Simulation summary

| formula | symmetry | case | method | remark | surface energy per unit area [J/m²] |
|---|---|---|---|---|---|
| (100) Mg16NS15 surface | Fmm2 | - | r2SCAN | - | 0.67 |
| (101) ordered Sn0.5Ge0.5O2 surface | P-42_1m | - | r2SCAN+rVV10 | - | 1.42 |
| Cs3Bi7Se12 | Cm | (100) surface | r2SCAN | - | 0.27 |
| (111) CuPd3La4 surface | Pmm2 | - | r2SCAN | - | 0.86 |
| (114) AuAsN2 surface | I-42d | - | r2SCAN | perhaps lowered by a distortion | 0.34 |
| (11-20) ordered Sn0.125Ge0.875Te surface | R3m | - | r2SCAN+rVV10 | - | 0.46 |
| (310) In4Pt4K3 surface | I-43m | - | r2SCAN | - | 0.65 |
| (001) ordered Ca5Ge2.25Si0.75O11 surface | P1 | - | r2SCAN | - | 0.86 |
| (001) NbTaHf surface | P4/nmm | - | r2SCAN | - | 1.45 |
| (01-1) CuBiS surface | P1 | - | r2SCAN | - | 0.30 |
| (001) Pb2Te3 surface | C2/c | - | r2SCAN+rVV10 | - | 0.37 |
| CuAlSnS4 | Imma | (011) surface | r2SCAN | - | 0.54 |
| (010) ZnTi2N surface | Cmcm | - | r2SCAN | - | 1.76 |
| (0001) Al2MgSe2S2 surface | R-3m | - | r2SCAN+rVV10 | - | 0.12 |
| AlTe | P-3m1 | (0001) surface | r2SCAN+rVV10 | - | 0.11 |
| (1-20) Ir16GaCa7O48 surface | Cm | - | r2SCAN | - | 0.91 |
| (112) InNbRh2 surface | I4/mmm | - | r2SCAN+rVV10 | - | 1.94 |
| (102) defect chalcopyrite Al2CdTe4 surface | I-4 | - | r2SCAN+rVV10 | - | 0.55 |
| (012) Zn5Pd4La2 surface | Fmmm | - | RPBE | perhaps lowered by a distortion | 0.84 |
| (10-14) NbScC2 surface | R-3m | - | r2SCAN+rVV10 | - | 1.80 |
| (100) Ca3ZnNi4S8O32 surface | C2/m | - | r2SCAN+U | perhaps lowered by a distortion | 0.72 |
| (211) Au3La3Sb4 surface | I-43d | - | r2SCAN | - | 0.90 |
| PbMg7Sb8F40 | P1 | (010) surface | r2SCAN | - | 0.26 |
| Ta11Al4 | P42/mnm | (210) surface | r2SCAN | - | 2.55 |